Computed values

## GeSi2N4 (R3m), at 16 GPa
GFN1-xTB (tight binding) results
electron effective mass: 0.65 m_e

## Ba2HfZrO6 (P4/mmm)
LAK results
electron effective mass: 0.54 m_e

## orthorhombic SnGe<sub>2</sub>O<sub>6</sub> (C222, orthorhombic), P = 8 GPa
r2SCAN meta-GGA results
electron effective mass: 0.30 m_e

## trigonal CdBi<sub>4</sub>Te<sub>7</sub> (P-3m1, trigonal)
DFT-LDA results
remark: doubtful: the gap is so narrow that the bands may be inverted
electron effective mass: 0.08 m_e

## MgZn3Se4 (Pm)
DFT (PBE) results
electron effective mass: 0.12 m_e

## rhombohedral ordered In<sub>0.5</sub>GaAl<sub>0.5</sub>O<sub>3</sub> (R3, rhombohedral), ε<sub>biax</sub> = -1.5% in the (0001) plane
PBE+D3 results
electron effective mass: 0.26 m_e

## rhombohedral SnSi<sub>5</sub>C<sub>6</sub> (R3, rhombohedral), ε<sub>biax</sub> = +1.6% in the (0001) plane
GFN1-xTB (tight binding) results
electron effective mass: 0.63 m_e

## ZrCoAs (F-43m)
DFT (PBEsol) results
remark: doubtful
electron effective mass: 2.29 m_e

## Pb2ZrTiO6 (P4/mmm)
mBJ results
remark: doubtful
electron effective mass: 0.90 m_e

## monoclinic ordered Mg<sub>0.5</sub>Zn<sub>0.5</sub>SiN<sub>2</sub> (P2<sub>1</sub>, monoclinic), uniaxial strain ∥ [001]: -4.5%
DFT (PBE) results
electron effective mass: 0.35 m_e

## orthorhombic MoTiK2O6 (Amm2)
r2SCAN meta-GGA results
electron effective mass: 1.26 m_e

## Ge2SiN4 (Cc), +1.2% shear strain between [100] and [010]
DFT (PBEsol) results
electron effective mass: 0.30 m_e

## baddeleyite-type hafnia
vdW-DF-cx results
electron effective mass: 1.31 m_e

## monoclinic Sr<sub>2</sub>HfPbO<sub>6</sub> (C2/m, monoclinic)
MS2 results
electron effective mass: 0.39 m_e

## Pb2ZrHfO6 (Amm2)
DFT (PBEsol) results
electron effective mass: 0.32 m_e

## trigonal Mg<sub>2</sub>SnO<sub>3</sub> (P-3m1, trigonal)
DFT-LDA results
electron effective mass: 0.49 m_e